Q: What does PBEsol on r²SCAN+rVV10 geometries give for FE Hf0.5Zr0.5O2(111) (Pca2_1) between (111)-oriented iridium plates with no voltage across them (6 cation planes thick, ordered alloy, fcc Ir strained to fit the film, abrupt single-domain model, polarization counted from cubic fluorite, with 1/2 N added for each outermost cation at its top interface) (remark: not checked against measurements)?
A: The change in mean electron barrier of both interfaces on polarization reversal (P_up − P_down) is -0.32 eV and the energy difference between polarization states (up minus down) is -0.12 J/m^2.

Q: What does binary-encounter-Bethe (BEB) theory on G0W0 levels//ωB97X-D3(BJ) give for gaseous Ir(PMe3) (name: (trimethylphosphine)iridium) (remark: not checked against measurements)?
A: The total electron ionization cross section at 50 eV is 23.5 Å², the total electron ionization cross section at 70 eV is 23.9 Å², the total electron ionization cross section at 100 eV is 22.6 Å², the total electron ionization cross section at 200 eV is 17.4 Å², the total electron ionization cross section at 500 eV is 9.95 Å² and the total electron ionization cross section at 1000 eV is 5.97 Å².

Q: What does optB86b-vdW give for a bilayer of BiTeCl (Cl-Bi-Te from the bottom) on BiTeCl (Te-Bi-Cl from the bottom) in AbC BcA stacking (sites lettered from the bottom, anions in capitals) (remark: not checked against measurements)?
A: The wavenumber of the rigid-layer shear mode is 15.2 1/cm and the layer-breathing phonon frequency with the layers treated as rigid is 23.6 1/cm.

Task: estimate the HSE06 result for a defect pair of La at the Hf position and W at the Hf position in baddeleyite-type hafnium oxide (charge -1, spin 1, about C1 symmetry, nucleus: La with 7 O at 2.24 to 2.45 Å, part of the defect, 3.36 Å from the atom with the most spin) (remark: hardly checked against measurements for such a metal; the isotropic part lacks core polarization).
Answer: isotropic HFCC for lanthanum-139 4.72 MHz and lanthanum-139 axial hyperfine parameter b (with A∥ = a + 2b) 0.56 MHz

Task: estimate the harmonic transition-state theory on r²SCAN+rVV10//rev-vdW-DF2 result for the reaction Al(iPr-amd)Cl* → AlCl* + iPr-amd* on Al-terminated NiAl(100) (iPr-amd: N,N'-diisopropylacetamidinate) (remark: the same calculation in rev-vdW-DF2 missed its lab check on barriers; DFT didn't follow the whole path).
Answer: log₁₀ of the forward rate constant k_f (s⁻¹) at 200 °C 1.0, log₁₀ of the forward rate constant k_f (s⁻¹) at 300 °C 3.2, log₁₀ of the forward rate constant k_f (s⁻¹) at 400 °C 4.7 and log10 of the site-normalized backward rate constant in s⁻¹ at unit coverages, 300 °C -0.6

Q: What does LAK on r²SCAN geometries give for an O atom (bonded to 1 In and 3 Zn; 2.98 Å from the defect) at interstitial H (charge -1; as H on metal; nearest metals Zn at 1.6 Å, In at 2.0 Å, Zn at 2.7 Å, Zn at 2.8 Å and Zn at 3.1 Å) in In-Ga-Zn oxide (amorphous, 4:2:3 metal atomic ratio) (remark: such values missed their lab check; a learned potential made the glass; usually not the lowest form at this charge; includes a lasting rearrangement of the glass)?
A: The ¹⁷O quadrupole coupling constant (C_Q) is -2.12 MHz.

Task: estimate the r²SCAN ΔSCF result for an O atom (neighbours Ga at 1.83 Å (which has 4 O), Ga at 1.85 Å (4 O), Zn at 2.01 Å (3 O); 3.2 Å from the defect) at an O vacancy holding one H (charge +1; as H on metal; the missing O was bonded to 2 Ga and 1 Zn; nearest metals Ga at 1.6 Å, Ga at 2.0 Å, Zn at 2.5 Å, Zn at 3.1 Å and Zn at 3.3 Å) in a-GaZnO (Ga:Zn = 1:1) (remark: not checked against measurements; a learned potential made the glass; without the cell's charged background, about 0.2 eV higher per unit of positive charge).
Answer: O 1s core-level binding energy shift relative to the O average in the defect-free film 0.62 eV

Task: estimate the HSE06 on r²SCAN geometries result for an H atom (neighbours Ga at 1.55 Å (which has 3 O), Ga at 2.13 Å (4 O); nearest O at 2.48 and 2.81 Å) at an O vacancy holding one H (charge +1; as H on metal; the missing O was bonded to 3 Ga; nearest metals Ga at 1.8 Å, Ga at 2.3 Å, Ga at 3.1 Å, Zn at 3.1 Å and Ga at 3.5 Å) in amorphous Ga-Zn oxide (Ga:Zn = 5:1) (remark: such values missed their lab check, which had only other elements; a learned potential made the glass).
Answer: electric quadrupole coupling constant C_Q of the ²H nucleus 0.078 MHz and electric field gradient asymmetry parameter 0.22

Q: What does r2SCAN give for diffusion of the pair of substitutional P and a vacancy on Cu sites along the Σ5 (310)[001] symmetric tilt grain boundary in θ-CuAl2 (remark: not checked against measurements; a path might leave an antisite behind; a lower path may exist)?
A: The E_m along [1-30] is 2.45 eV, the lowest activation energy for migration along the boundary minus that in the bulk is 0.11 eV and the migration barrier in the easiest direction minus the bulk's, plus the segregation energy is -0.55 eV.

Task: estimate the one-shot HSE06 on r²SCAN+rVV10 orbitals and geometries result for a free-standing (001)-cut slab of Pbca TiO2 (brookite) containing 6 layers of metal atoms (Miller indices refer to a 9.2 × 5.4 × 5.1 Å cell, 1 O per 50 Å² cell on each surface replaced by 2 Cl each) (remark: this method missed its lab check; the k-mesh can miss a band edge).
Answer: mean bulk-based ionization potential (IP) of the top and bottom surfaces 9.22 eV

Q: What does r²SCAN on HSE06 geometries give for Co on B's site in BN in F-43m (charge +1, spin 1/2, about Cs symmetry, nucleus: N with 3 B at 1.56 to 1.57 Å and 1 Co at 1.75 Å, 1.75 Å from the atom with the most spin, mean of 2 alike)?
A: The ¹⁴N quadrupole coupling constant e²qQ/h is 1.85 MHz and the Voronoi atomic spin population ρ is -0.010 electrons.

Q: What does PBE0-D3(BJ)//ωB97X-D3(BJ) give for the gas-phase dissociation TeCl(OtBu) → Te(OtBu) + Cl (remark: not checked against measurements)?
A: The D_0 is 2.77 eV.